{"compound": "hexagonal 4H-NaTaO3", "system": "relaxed to zero stress", "method": "HSE06 on r2SCAN+rVV10 geometries", "remark": "not checked against measurements; the 4H hexagonal cell's phonons weren't tested", "total energy referenced to the perovskite polymorph [meV per formula unit]": 586.9}
{"compound": "defect pyrochlore phase of BaSnO3", "system": "relaxed to zero stress", "method": "PBEsol", "remark": "not checked against measurements; the defect-pyrochlore cell's phonons weren't tested", "total energy referenced to the perovskite polymorph [meV per formula unit]": 1263.9}
{"compound": "SrHfO3 (ilmenite type)", "system": "relaxed to zero stress", "method": "HSE06 on r2SCAN+rVV10 geometries", "remark": "not checked against measurements; the ilmenite-type cell's phonons weren't tested", "total energy referenced to the perovskite polymorph [meV per formula unit]": 347.3}
{"compound": "CdTiO3 (ilmenite type)", "system": "relaxed to zero stress", "method": "HSE06 on r2SCAN+rVV10 geometries", "remark": "not checked against measurements; the ilmenite-type cell's phonons weren't tested", "total energy referenced to the perovskite polymorph [meV per formula unit]": -196.4}
{"compound": "hexagonal 4H-CaZrO3", "system": "relaxed to zero stress", "method": "LDA", "remark": "not checked against measurements; the 4H hexagonal cell's phonons weren't tested", "total energy referenced to the perovskite polymorph [meV per formula unit]": 576.4}
{"compound": "defect pyrochlore phase of RbTaO3", "system": "relaxed to zero stress", "method": "HSE06 on r2SCAN+rVV10 geometries", "remark": "not checked against measurements; the defect-pyrochlore cell's phonons weren't tested", "total energy referenced to the perovskite polymorph [meV per formula unit]": -211.8}
{"compound": "BaTiO3 (ilmenite type)", "system": "relaxed to zero stress", "method": "LDA", "remark": "not checked against measurements; the ilmenite-type cell's phonons weren't tested", "total energy referenced to the perovskite polymorph [meV per formula unit]": 748.2}